Within DFT (PBEsol), AlFeCu2O4 [P-31m] is found to have a density of states within about 0.4 eV of the Fermi energy of 0.400 states/eV per atom, a spin polarization near the Fermi level of -93.95 % and a maximum local spin moment of 0.998 Bohr magnetons.
In3Al3N3P2As [P1] was studied in mBEEF, where its density of states within about 0.4 eV of the Fermi energy equals 0.030 states/eV per atom.
Within DFT (r2SCAN), α-Sr2CrO4 [I4/mmm] (spins up-up-down) is found to have a density of states within about 0.4 eV of the Fermi energy of 0.446 states/eV per atom, a spin polarization near the Fermi level of 20.91 %, a maximum local spin moment of 1.798 Bohr magnetons and an energy relative to the ferromagnetically initialized state of 70.64 meV per Cr atom.
Within DFT (PBEsol), In2Ni3Co [Cm] is found to have a density of states within about 0.4 eV of the Fermi energy of 1.089 states/eV per atom, a spin polarization near the Fermi level of -36.77 % and a maximum local spin moment of 1.212 Bohr magnetons.
PbGaCa [P6_3/mmc] was studied in DFT (r2SCAN), where its density of states within about 0.4 eV of the Fermi energy equals 0.119 states/eV per atom.
Within DFT (PBEsol), Ga2ZnAu9 [P4/mmm] is found to have a density of states within about 0.4 eV of the Fermi energy of 0.371 states/eV per atom.
InNi6O8 [Fm-3m] was studied in DFT (PBEsol), where its density of states within about 0.4 eV of the Fermi energy equals 1.225 states/eV per atom, its spin polarization near the Fermi level equals -11.96 % and its maximum local spin moment equals 0.095 Bohr magnetons.
SnIn3Au12 [P4/mmm] was studied in optB88-vdW, where its density of states within about 0.4 eV of the Fermi energy equals 0.347 states/eV per atom.
Within DFT (r2SCAN), CrTa11 [Cmmm] ((001) plane strained biaxially by +2.4%) is found to have a density of states within about 0.4 eV of the Fermi energy of 1.226 states/eV per atom, an energy difference ΔE with respect to the unstrained lattice of 13.66 meV atom⁻¹ and an average in-plane normal stress (+ tensile, − compressive) of 5.370 GPa.
Within DFT (PBEsol), MnPdLaGe2 [I-4m2] (120° spiral spin structure) is found to have a density of states within about 0.4 eV of the Fermi energy of 0.565 states/eV per atom and a maximum local spin moment of 3.209 Bohr magnetons.
Within DFT (PBEsol), Mg4BC [P3m1] is found to have a density of states within about 0.4 eV of the Fermi energy of 0.286 states/eV per atom.
Bi4InSe7 [P-3m1] ((0001) plane strained biaxially by -1%) was studied in HSE06+D3(BJ) (remark: doubtful: the average over energy may be far from the value at the Fermi level itself, and can even change the other way), where its density of states within about 0.4 eV of the Fermi energy equals 0.226 states/eV per atom.
BiTl4Cu4Cs4Sb3 [R3m] was studied in DFT (PBEsol), where its density of states within about 0.4 eV of the Fermi energy equals 0.287 states/eV per atom.
manganese mononitride [I4/mmm] ((001) plane strained biaxially by +2%) was studied in hybrid DFT (HSE06), where its density of states within about 0.4 eV of the Fermi energy equals 0.203 states/eV per atom and its maximum local spin moment equals 3.583 Bohr magnetons. Experimentally, unstrained MnN (θ, tetragonally distorted rocksalt, I4/mmm) has an ordered moment of 3.3 μB (for Mn, 298 K, neutron powder diffraction).
Within SCAN+rVV10, SrMgZnSi2 [P42/mmc] is found to have a density of states within about 0.4 eV of the Fermi energy of 0.266 states/eV per atom.
Within SOGGA11, Mo2Ir3Au3 [Pmmn] is found to have a density of states within about 0.4 eV of the Fermi energy of 0.824 states/eV per atom.
Pt5Ni3Si4 [I-42m] (I-42m atomic arrangement with 75% mixed pairs) was studied in DFT (r2SCAN), where its density of states within about 0.4 eV of the Fermi energy equals 0.380 states/eV per atom.
AlZnRhIr [P4_2/mmc] was studied in rev-vdW-DF2 (remark: doubtful), where its density of states within about 0.4 eV of the Fermi energy equals 0.341 states/eV per atom.
Within DFT (PBEsol), WCrN2 [Cm] (ε_biax = -2.25% in the (001) plane, all other strains zero) is found to have a density of states within about 0.4 eV of the Fermi energy of 0.485 states/eV per atom, a maximum local spin moment of 1.810 Bohr magnetons and an average in-plane normal stress (+ tensile, − compressive) of -18.68 GPa.
Pd4La2Si4ON [P4/mmm] was studied in DFT (PBEsol), where its density of states within about 0.4 eV of the Fermi energy equals 0.405 states/eV per atom.
Within DFT (PBEsol), σ-AlTa2 [P4_2/mnm] ((110) plane strained biaxially by +1.2%) is found to have a density of states within about 0.4 eV of the Fermi energy of 0.637 states/eV per atom, an energy difference ΔE with respect to the unstrained lattice of 5.133 meV atom⁻¹ and an average in-plane normal stress (+ tensile, − compressive) of 4.083 GPa.
Ge10Sn3SiC2 [Cm] was studied in WC, where its density of states within about 0.4 eV of the Fermi energy equals 0.155 states/eV per atom.
C20H20AsF6O4S12 [P-1] (under 3 GPa pressure) was studied in HSE06+D3(BJ), where its density of states within about 0.4 eV of the Fermi energy equals 0.053 states/eV per atom.
Within DFT (r2SCAN), InZn2LaMg [C2] is found to have a density of states within about 0.4 eV of the Fermi energy of 0.502 states/eV per atom.
Sc9Al3N2 [P-3m1] (at 8 GPa) was studied in hybrid DFT (HSE06) (remark: doubtful: the average over energy may be far from the value at the Fermi level itself, and can even change the other way), where its density of states within about 0.4 eV of the Fermi energy equals 0.604 states/eV per atom.
Within optPBE-vdW, MgMnCu4Zn2 [P4/mmm] (+3% biaxial strain in the (100) plane) is found to have a density of states within about 0.4 eV of the Fermi energy of 0.374 states/eV per atom and a maximum local spin moment of 3.527 Bohr magnetons.
Within hybrid DFT (HSE06), Ru2MnAs [P4/mmm] (FM configuration) is found to have a density of states within about 0.4 eV of the Fermi energy of 0.397 states/eV per atom, a spin polarization near the Fermi level of 61.53 % and a maximum local spin moment of 3.868 Bohr magnetons.
Within DFT (PBEsol), Sc3C2Ge [P63/mmc] (-2.25% biaxial strain in the (11-20) plane, other dimensions held) is found to have a density of states within about 0.4 eV of the Fermi energy of 0.571 states/eV per atom, an energy difference ΔE with respect to the unstrained lattice of 11.72 meV atom⁻¹ and an average in-plane normal stress (+ tensile, − compressive) of -5.968 GPa.
CoPdB2 [P21/c] (+2% uniaxial strain along [010]) was studied in DFT-LDA, where its density of states within about 0.4 eV of the Fermi energy equals 0.488 states/eV per atom.
Mn8P2Sb5As [Cm] was studied in DFT (r2SCAN), where its density of states within about 0.4 eV of the Fermi energy equals 0.532 states/eV per atom, its spin polarization near the Fermi level equals -15.26 % and its maximum local spin moment equals 2.846 Bohr magnetons.
GeIn4STe6 [P-3m1] ((0001) plane strained biaxially by -1%) was studied in MS0, where its density of states within about 0.4 eV of the Fermi energy equals 0.286 states/eV per atom.
Within rMS-RPBEl, Mo3HfS6Te2 [P3m1] is found to have a density of states within about 0.4 eV of the Fermi energy of 0.177 states/eV per atom.